{"compound": "Nb3Os–4H-SiC(0001) interface", "method": "r2SCAN with HSE06 band edges", "remark": "this method failed its lab check", "φ_Bn [eV]": 1.12, "φ_Bp [eV]": 2.02}
{"compound": "amorphous MgZnO2 on top of Si", "method": "dielectric-dependent PBE0", "remark": "a learned potential made the glass; this method failed its lab check", "calculated E_g,ins [eV]": 4.029}
{"compound": "Ho–Ga2AsP(001) interface", "method": "DFT (r2SCAN)", "interfacial energy per unit area (γ_int) [J/m²]": -4.15}
{"compound": "film of tetragonal TaO2(110) on tetragonal ZnSiAs2(100)", "method": "r2SCAN+rVV10", "remark": "this method failed a lab check: work of separation", "ideal work of separation (W_sep) [J/m²]": 0.86}
{"compound": "In incorporated on Al or Ga sites at the AlAs/GaAs(001) heterojunction interface", "system": "at a coverage of 1.56 × 10¹⁴ atoms cm⁻²", "method": "hybrid DFT (HSE06)", "segregation energy from bulk GaAs [eV]": -0.05, "segregation energy from bulk AlAs [eV]": 0.02, "partitioning energy (bulk AlAs minus bulk GaAs) [eV]": -0.07, "band offset shift (AlAs − GaAs) [eV]": 0.01}
{"compound": "LiF(110) (rock salt type)/Al3Sc(111) interface", "method": "r2SCAN+rVV10 with HSE06 band edges", "φ_Bn [eV]": 5.06}
{"compound": "Ge/Si(110) heterojunction with Br incorporated interstitially at the interface", "system": "at a coverage of 1.59 × 10¹⁴ atoms cm⁻²", "method": "DFT (r2SCAN)", "remark": "another sort of site lies lower", "relative energy of an interstitial in bulk germanium (main interface site as zero) [eV]": 0.01}
{"compound": "β-AlIn0.25Ga0.75O3/β-Al0.5Ga1.5O3 on β-Ga2O3(−201)", "method": "a dielectric-dependent hybrid with spin–orbit coupling", "remark": "this method failed a lab check: barrier for holes", "hole barrier from the first layer into the second layer [eV]": -0.024}